DFT results

Q: What does PBE give for BaNiSnTe4 [I-4] (+0.75% biaxial strain in the (001) plane)?
A: The volume is 32.5 Å³ per atom.